First-principles data

When a pair made of substitutional Zr on the Si site and substitutional Sn on the Si site in quartz (SiO2) in P3221, trigonal (charge +1, spin 1/2, about C1 symmetry, nucleus: Si with 4 O at 1.60 to 1.61 Å, 3.38 Å from the atom with the most spin) is calculated with HSE06 hybrid DFT (remark: the isotropic part lacks core polarization), the isotropic HFCC of ²⁹Si is 1.25 MHz and the anisotropic ²⁹Si hyperfine constant b (A∥ = a + 2b) is -0.39 MHz.
When a pair made of a H interstitial defect and substitutional Ta on the W site in 2H-WSe2 (2H polytype, at the measured lattice, charge 0, C2v symmetry, local vibrational mode: the 3rd highest of 3) is calculated with r2SCAN meta-GGA, the Δω_harm (H→D at the defect) is -236.8 cm-1 and the harmonic isotopic frequency ratio ω_H/ω_D (D substituted for the H atom of the defect) is 1.408.
When GaAs (F-43m) with Y replacing 3.12% of the Ga atoms (6.9×10²⁰ cm⁻³) (periodic array of neutral dopants, at the undoped r2SCAN lattice, no spin-orbit coupling) is calculated with r2SCAN meta-GGA (remark: not checked against measurements), the ratio of doped to pristine conduction band velocity where E_F would lie with one electron per dopant, corrected for the array's zone folding is 0.96, the conduction-band unfolding weight at the nominal Fermi energy for one electron per impurity is 90 %, the Y character of the conduction band at the Fermi level corresponding to one electron per dopant is 1.4 % and the site-projected conduction-band weight (replaced atom, before doping, at the level reached with one electron per dopant) is 1.9 %.
When SiH4* → SiH3* + H* on Si-terminated PtSi(011) (b < a < c) with 17.7 Pt nm⁻² preadsorbed (1.58 nm² cell) is calculated with harmonic transition-state theory on RPBE//rev-vdW-DF2 (remark: an adsorbed state may be short-lived; it may split as it lands; the saddle has no imaginary mode on a rigid slab; the reactant is unbound in this method, so this means little), the log10 of the forward rate constant in s⁻¹ at 200 °C is 10.5, the log10 of the forward rate constant in s⁻¹ at 300 °C is 10.7 and the log10 of the forward rate constant in s⁻¹ at 400 °C is 10.8.
When Cl on O's site next to Cl on O's site in Cu2O in Pn-3m (charge 0, atom: O with 4 Cu at 1.81 to 2.03 Å, 2.0 Å from the defect) is calculated with r2SCAN ΔSCF (remark: such values missed their lab check), the O 1s XPS chemical shift relative to the defect-free host is -0.61 eV, the initial-state term of ΔE_B(O 1s) (defective minus perfect crystal) is -0.52 eV and the final-state contribution to the O 1s core-level shift relative to the perfect crystal is -0.09 eV.
We ran r2SCAN meta-GGA on LiTaO3 in R3c, rhombohedral (LiNbO3-type structure, in biaxial tension in (0001), equal strains in the plane, free along its normal) (remark: the structure may change to another form before the highest stress; past the first instability in r2SCAN) and found that its elastic strain energy per atom under a biaxial strain of 14.5% is 210.1 meV per atom, its elastic strain energy per atom under a biaxial strain of 15% is 224.0 meV per atom, its elastic strain energy per atom under a biaxial strain of 16% is 254.0 meV per atom, its elastic strain energy per atom under a biaxial strain of 18% is 320.9 meV per atom, its elastic strain energy per atom under a biaxial strain of 20% is 395.4 meV per atom and its elastic strain energy per atom under a biaxial strain of 22% is 474.1 meV per atom.
We ran binary-encounter-Bethe (BEB) theory on G0W0 levels//ωB97X-D3(BJ) on gaseous GeH3(iBu) (name: isobutylgermane) (remark: not checked against measurements) and found that its 12 eV total electron ionisation (EI) cross-section is 0.242 Å², its 15 eV total electron ionisation (EI) cross-section is 2.16 Å², its 20 eV total electron ionisation (EI) cross-section is 6.14 Å², its 30 eV total electron ionisation (EI) cross-section is 11.8 Å², its 50 eV total electron ionisation (EI) cross-section is 15.9 Å² and its 70 eV total electron ionisation (EI) cross-section is 16.5 Å².
We ran r2SCAN ΔSCF on r2SCAN+rVV10 geometries on a C atom (bonded to 3 H and Al; one of 2 alike) of intact adsorbed AlHMe2 on Ru(0001) with one fcc-bound H atom per top-layer Ru atom (coverage 0.99 per nm²) (remark: not checked against measurements; a bond of the surface opens) and found that its core-level C 1s binding-energy shift (relative to C bonded to 3 H and Al in gaseous AlHMe2, after adding the adsorbate-free surface's work function) is -1.87 eV, its initial-state part of the C 1s shift (relative to C bonded to 3 H and Al in gaseous AlHMe2, after adding the adsorbate-free surface's work function) is 0.13 eV and its final-state (screening) part of the C 1s shift (relative to C bonded to 3 H and Al in gaseous AlHMe2, after adding the adsorbate-free surface's work function) is -2.00 eV.
We ran PBEsol on HSE06 geometries on a pair made of a N interstitial defect and substitutional Bi in Si (charge +1, spin 1/2, about Cs symmetry, nucleus: Si with 1 N at 1.76 Å and 3 Si at 2.33 to 2.41 Å, 3.08 Å from the atom with the most spin) (remark: sensitive to the k-mesh; the isotropic part lacks core polarization) and found that its isotropic HFCC of ²⁹Si is -50.7 MHz and its anisotropic ²⁹Si hyperfine constant b (A∥ = a + 2b) is -2.86 MHz.
We ran rev-vdW-DF2//r2SCAN+rVV10 on the reaction Y(PMe3)* + 3 F* → Y vacancy + YF3(PMe3)(g) at a top Y atom (originally bonded to 3 O and 3 F) on fluorinated bixbyite Y2O3(111), with 3.1 F per nm² (1.94 nm² cell) (remark: not checked against measurements; a state may be metastable) and found that its E_des of the etch product is 7.32 eV.
We ran r2SCAN meta-GGA on a Si dangling bond (backed by two Si and one Ge, a model of the Pb1 centre) with added SH near the interface of SiO2 on Si0.75Ge0.25(001) strained to Si (1.0 Å into the Si0.75Ge0.25 from interface 1) (remark: one site in one model; the site was built around H, so may be tight; a lower structure may be missing; the passivant also bonds to other atoms; its depth differs with its charge; not checked against measurements) and found that its binding energy (positive if bound) relative to a free SH radical, charge 0 before and after is 2.32 eV, its binding energy of SH (positive for bound) referenced to the free SH radical, E_F at the valence-band maximum of Si0.75Ge0.25 is 2.32 eV, its ΔE_b (positive if bound) vs. free •SH, E_F = (E_VBM + E_CBM)/2 of Si0.75Ge0.25 is 2.32 eV and its SH removal energy to a free SH radical with E_F at the Si0.75Ge0.25 conduction-band minimum is 2.31 eV.
We ran LAK on r2SCAN geometries on MgZnO2 (Pmc21) with Sn on 12.5% of the Mg sites (2.6×10²¹ cm⁻³) (ordered alloy, periodic array of neutral dopants, at the undoped r2SCAN lattice, no spin-orbit coupling) (remark: not checked against measurements; the host is distorted throughout the cell; the conduction band edge is ill-defined) and found that its change in energy on doping of the lowest level arising from the conduction band edge splitting is -1.851 eV, its unfolded spectral weight of the lowest component of the split conduction band minimum is 41 %, its energy of the second-lowest split conduction-band-edge level in the doped crystal relative to the undoped edge is 1.014 eV and its unfolded spectral weight of the second-lowest component of the split conduction band minimum is 53 %.
When a Zn atom (with a share of the trapped electrons; neighbours O at 2.05, 2.05 and 2.09 Å; nearest metal Ga at 2.54 Å; 2.11 Å from the defect) at an O vacancy holding one H (charge -1; as H on metal; the missing O was bonded to 2 Ga and 2 Zn; nearest metals Ga at 1.8 Å, Zn at 2.1 Å, Zn at 2.1 Å, Ga at 2.4 Å and Ga at 3.3 Å) in amorphous Ga-Zn-O with Ga:Zn = 2:1 is calculated with r2SCAN meta-GGA (remark: not checked against measurements; a learned potential made the glass; metals trap two of the electrons; includes a lasting rearrangement of the glass; without the cell's charged background, about 0.2 eV higher per unit of positive charge; with the core hole its sign may differ), the Zn 1s binding energy shift without final-state effects, relative to the Zn average in the defect-free film is 0.68 eV and the initial-state Zn 1s core-level binding energy shift relative to the same atom in the defect-free structure is 1.11 eV.
We ran HSE06 hybrid DFT on a pair made of substitutional La on the Zr site and substitutional Al on the Zr site in ordered Hf0.5Zr0.5O2 in Pc, monoclinic (an ordered alloy, in its lowest form at each charge) (remark: not checked against measurements) and found that its lowest principal value of the elastic dipole tensor for q = -2, E_F = E_VBM (positive = expansive) is 2.5 eV, its intermediate principal value of the elastic dipole tensor (positive = expansive) for charge state -2, Fermi level at the VBM is 13.1 eV and its P_max(q = -2, E_F = E_VBM), largest eigenvalue of the elastic dipole tensor (positive = expansion) is 23.5 eV.
When a pair made of a H interstitial defect and substitutional N on the O site in ZnO (net spin 1 μB at charge +3 and 0 μB at charge +2) is calculated with HSE06 hybrid DFT (remark: one charge is never the lowest (negative U); the pair isn't bound at some charges), the mass-weighted lattice relaxation ΔQ between the +3 and +2 charge states is 3.11 amu^½ Å and the maximum atomic displacement between charge states +3 and +2 is 0.20 Å.
We ran r2SCAN meta-GGA on an O atom (bonded to 2 Ga and 1 Zn; 3.97 Å from the defect) at an O vacancy holding one H (charge +1; as H on metal; the missing O was bonded to 2 Ga and 1 Zn; nearest metals Ga at 1.7 Å, Zn at 2.2 Å, Ga at 2.9 Å, Ga at 3.0 Å and Zn at 3.3 Å) in In-Ga-Zn oxide (amorphous, 1:2:1 metal atomic ratio) (remark: such values missed their lab check; a learned potential made the glass; includes a lasting rearrangement of the glass) and found that its C_Q (e²qQ/h) of ¹⁷O is -4.70 MHz and its η_Q is 0.56.
We ran LAK on r2SCAN geometries on InSb (F-43m) with C on 6.25% of the Sb sites (9.0×10²⁰ cm⁻³) (periodic array of neutral dopants, at the undoped r2SCAN+rVV10 lattice, no spin-orbit coupling) (remark: the same calculation in HSE06 missed its lab check) and found that its computed ΔE_g (undoped host, same hole density, jellium background) is -0.004 eV, its absorption-edge blueshift for the pristine host with as many holes and a uniform compensating background is 0.595 eV, its conductivity effective mass of the undoped host with an equal hole concentration in jellium is 0.408 m₀ and its unscreened plasma energy of the undoped host at the same hole concentration with a jellium background is 1.75 eV.
We ran HSE06 hybrid DFT on a pair made of substitutional P on the N site and substitutional F on the N site in GaN (charge +1, spin 1/2, about C1 symmetry, nucleus: Ga with 4 N at 1.94 to 1.95 Å, 3.14 Å from the atom with the most spin) (remark: this charge is never the stable one; the isotropic part lacks core polarization) and found that its gallium-69 contact hyperfine constant is 49.3 MHz and its axial hyperfine coupling constant b of ⁶⁹Ga (with A∥ = a + 2b) is 3.18 MHz.
We ran r2SCAN on r2SCAN+rVV10 geometries on a C atom (bonded to O and Mo, and to 2 Pd of the surface) of intact adsorbed Mo(CO)6 on pristine palladium (111) substrate (coverage 0.95 per nm²) (remark: at best metastable, as a reacted form is lower) and found that its initial-state Bader charge of C (no core hole) is 0.70 e, its Bader charge of C with the core hole (hole charge included) is -0.01 e and its screening electrons gained by the adsorbate with the core hole (Bader count, which overstates charge transfer) is 1.11.
When initially bare amorphous HfO2, after adsorbing 7.5 HCl per nm² (1.20 nm² cell) is calculated with r2SCAN+rVV10 (remark: a rebuilt layer, which a real surface needn't reach; one patch of a glass that a learned potential made), the no. of broken back bonds (whole cell) is 6.
When Ti-doped rutile GeO2 (P42/mnm) with 4.17% of the Ge sites substituted (1.5×10²¹ cm⁻³) (periodic array of neutral dopants, at the undoped r2SCAN lattice, no spin-orbit coupling) is calculated with TASK on r2SCAN geometries (remark: not checked against measurements), the number of itinerant carriers in the host bands per dopant is 0.00.
We ran r2SCAN+rVV10 on AlMe2(OiPr) adsorbed on W(110), with half a layer of O in threefold hollows (2×1) (coverage 0.88 per nm², intact) (remark: at best metastable, as a reacted form is lower in r2SCAN+rVV10) and found that its Q_Bader(adsorbate), net is 0.19 e and its adsorption-induced work function change is -0.51 eV.
We ran HSE06 on r2SCAN geometries on an O atom (bonded to 1 In and 2 Ga; 3.93 Å from the defect) at an O vacancy holding one H (charge -1; as H on metal; the missing O was bonded to 2 In and 1 Ga; nearest metals In at 1.9 Å, In at 1.9 Å, Ga at 1.9 Å, In at 3.3 Å and Ga at 3.5 Å) in amorphous In-Ga-O with In:Ga = 1:2 (remark: such values missed their lab check; a learned potential made the glass; metals trap two of the electrons, and in HSE06 such forms are almost never as stable as charge +1) and found that its C_Q (e²qQ/h) of ¹⁷O is 4.80 MHz.
When Ag at the Σ5 (310)[001] symmetric tilt grain boundary in fcc Ir (substituting for Ir, 4.28 solute atoms per nm²) is calculated with r2SCAN + Landauer transport (remark: this method missed its lab check on pure metals' clean boundaries; the solute changed the boundary's structure; may not be converged), the additional specific resistance due to the solute is 0.024 fΩ m², the ASR (area-specific resistance) is 0.813 fΩ m², the average probability of electron reflection is 62.4 % and the Landauer conductance per unit area is 0.7678 ×10¹⁵ S/m².